DFT-r2SCAN predicts that Sn(PO4)(OH)·H2O (space group P-1) has a calculated energy band gap of 4.6 eV.

DFT-r2SCAN predicts that ScHBr2 (space group P63/mmc) has a calculated energy band gap of 3.0 eV.

DFT-r2SCAN gives TlCu4Mg7Al4Se16 (space group P2) a calculated energy band gap of 0.1 eV.

DFT-r2SCAN predicts that Ce15BiO32 (space group Im-3m) has a calculated energy band gap of 0.0 eV.